{"formula": "interstitial H defect in the near-interface region of model 2 of the SiO2/Si(001) stack", "case": "d = 3.9 Å from interface 1 into a-SiO2, bonding: 1 H (q = +1), 1 H (q = -1)", "xc": "hybrid DFT (HSE06)", "remark": "one site in one model; its rebonding leaves an atom further out short of a bond; the defect moves or rebonds away from this site; this method missed its lab check", "effective correlation energy U_eff at charge state 0 [eV]": 0.67}
{"formula": "substitutional Zn on an Al site near the amorphous Al2O3/amorphous In3GaZn2O8 interface", "case": "0.3 Å from interface 1 in a-In3GaZn2O8, coordinated by 5 O", "xc": "HISS", "remark": "one site in one model; involves a charge at which the stack's own anions bond to each other; not converged with the cell's size; the same calculation in HSE06 missed its lab check", "effective correlation energy U_eff at charge state 0 [eV]": 0.08}
{"formula": "interstitial gallium near the interface between amorphous SiO2 and amorphous InGaZnO4 in model 2", "case": "0.5 Å into the amorphous InGaZnO4 from interface 2, bonded to 5 O at charge +3, bonded to 1 In + 3 O at charge +1", "xc": "DFT (r2SCAN)", "remark": "one site in one model; includes a wider rearrangement of the stack; the defect moves or rebonds away from this site; not converged with the cell's size; its depth differs with its charge; the same calculation in HSE06 missed its lab check", "effective correlation energy U_eff at charge state +2 [eV]": -1.83}
{"formula": "Al vacancy near the interface of pseudomorphic Al0.5Ga0.5N on GaN(0001)", "case": "4.1 Å into Al0.5Ga0.5N from interface 1, Ga-face (0001) GaN against Al0.5Ga0.5N, site bonded to 4 N", "xc": "TASK", "remark": "one site in one model; the defect moves or rebonds away from this site; not converged with the cell's size; a broken-symmetry spin state; the same calculation in HSE06 missed its lab check", "effective correlation energy U_eff at charge state +2 [eV]": -0.76}
{"formula": "interstitial O near the interface of SiO2 on the polar faces of Al0.25Ga0.75N", "case": "0.4 Å into the amorphous SiO2 from interface 2, the N face, (000-1), of Al0.25Ga0.75N against SiO2, bonded to 1 N + 1 Si at charge +1, bonded to 1 Al + 1 Ga + 1 Si at charge -2", "xc": "hybrid DFT (HSE06)", "remark": "one site in one model; not converged with the cell's size; this method missed its lab check", "effective correlation energy U_eff at charge state -1 [eV]": -1.00}
{"formula": "Al vacancy near the interface of Si3N4 on the polar faces of Al0.25Ga0.75N", "case": "interface 1 (Si3N4 against metal-polar (0001) Al0.25Ga0.75N), 5.8 Å into Al0.25Ga0.75N, bonded to 4 N", "xc": "hybrid DFT (HSE06)", "remark": "one site in one model; a broken-symmetry spin state; this method missed its lab check", "effective correlation energy U_eff at charge state 0 [eV]": 0.71}
{"formula": "V_Ga near the interface of SiO2 on the polar faces of GaN", "case": "depth 3.9 Å in GaN, interface 2 = N-polar (000-1) GaN meeting SiO2, 4 N nearest neighbours", "xc": "TASK", "remark": "one site in one model; the same calculation in HSE06 missed its lab check", "effective correlation energy U_eff at charge state -1 [eV]": 0.48}
{"formula": "In on P's site near the interface of pseudomorphic In0.5Ga0.5As on InP(001)", "case": "8.1 Å into the InP from interface 1, at a site bonded to 4 In", "xc": "DFT (r2SCAN)", "remark": "one site in one model; the same calculation in HSE06 missed its lab check", "effective correlation energy U_eff at charge state 0 [eV]": 0.31, "effective correlation energy U_eff at charge state -1 [eV]": 0.42}